First-principles data

r2SCAN gives Ga3 Ge2 La3 Rh1 in P-62m a ΔEf of -0.8 eV per atom. r2SCAN predicts that CaLaNi6Pt2B2 in P6/mmm has a ΔEf of -0.5 eV per atom.